Computed values

| formula | symmetry | case | functional | remark | theoretical band gap [eV] | expt. |
|---|---|---|---|---|---|---|
| LaZn3Si | Fmm2 | - | hybrid DFT (HSE06) | - | 0.0 | - |
| (010) Cs2HOCl surface | P2_1/m, #11 | 9.3 Å thick | HISS | - | 5.3 | - |
| HfMoZr4N6 | Pm, #6 | - | HISS | - | 0.0 | - |
| Mn6Fe6Co2Ni | Cm, #8 | - | HISS | - | 0.0 | - |
| (0001) CrAl3 surface | P6_3/mmc, #194 | 9.1 Å thick | hybrid DFT (HSE06) | - | 0.0 | - |
| (100) BaAu2GaAl surface | I-4m2, #119 | 8.9 Å thick | SG4 | - | 0.0 | - |
| (010) MgCdSeTe surface | Cc, #9 | 4.4 Å thick | hybrid DFT (HSE06) | - | 3.3 | - |
| AsNbO4 | P-1, #2 | 2D sheet, 1 layer thick | r2SCAN+D3(BJ)-ATM | - | 3.3 | - |
| Mo4Se3Te5 | Cm, #8 | - | GLLB-SC | - | 1.0 | - |
| Pt3Cu2 | P-3m1, #164 | - | HISS | - | 0.0 | - |
| (010) orthorhombic ytterbium trifluoride surface | - | 16.9 Å thick | DFT-PBEsol | doubtful | 0.0 | - |
| ZrTi2Nb6 | C2/m | (110) surface, 8.3 Å film | HSE12s+SOC | - | 0.0 | - |
| SnTeS4 | P2/m, #10 | 2D sheet, 1 layer thick | HSE06+D3 | - | 1.4 | - |
| Li5AgCu | Imm2, #44 | - | hybrid DFT (HSE06) | - | 0.0 | - |
| Zr2Co2Al | Immm, #71 | - | HSE12s | - | 0.0 | - |
| BeMg2SeS2 | Cm, #8 | - | AM05 | - | 3.0 | - |
| HfPt4S4Se6 | C2/m, #12 | 2D sheet, 2-layer stack | rVV10 | - | 0.5 | - |
| Sc2Si2O7 | P21/c | - | hybrid DFT (HSE06) | - | 6.6 | - |
| Co2AsTe2 | P6_3/mmc, #194 | 2D sheet, 3-layer stack | HSE06+D3(BJ) | - | 0.0 | - |
| (110) FeRhPd surface | P4/nmm, #129 | 5.7 Å thick | DFT-PBEsol | - | 0.0 | - |
| SrSnS2 | Pmn21 | (100) surface, 6.2 Å film | hybrid DFT (HSE06) | - | 0.0 | - |
| ScRh4Ga3 | R-3m | (10-10) surface, 5.0 Å film | HSEsol | - | 0.0 | - |
| NbWS3Se | Pm, #6 | 2D sheet, 2-layer stack | TM | - | 0.0 | - |
| (010) Cu2SiSeTe2 surface | Cmc2_1, #36 | 3.5 Å thick | HSEsol | - | 2.0 | - |
| (001) Li2Cu2TiS4 surface | I-42m, #121 | 11.2 Å thick | HISS | - | 3.1 | - |
| InAlN2 | Pna2_1, #33 | - | HSE12s | - | 3.0 | Al0.5In0.5N (alloy, wurtzite, P63mc): optical gap 2.56 eV (film, sputtered on sapphire, degenerate n-type 10^20-10^21 cm-3, Burstein-Moss shifted) |
| MgBeC | F-43m, #216 | - | hybrid DFT (HSE06) | - | 1.7 | - |
| (110) Mg3ZnAl surface | C2/m, #12 | 12.5 Å thick | HISS | - | 0.0 | - |
| MnSn4Te2Se3 | Cm, #8 | - | PBEsol+DMFT | - | 0.4 | - |
| (010) BaScCuSe3 surface | P2_1/m, #11 | 4.0 Å thick | DFT-PBEsol | - | 2.1 | - |
| SrBi2O6 | P-31m | (11-20) surface, 8.4 Å film | DFT (r2SCAN) | - | 1.2 | bulk SrBi2O6 (P-31m): optical gap 1.93 eV (diffuse reflectance) |
| (101) MoCr8 surface | I4/mmm, #139 | 8.1 Å thick | hybrid DFT (HSE06) | - | 0.0 | - |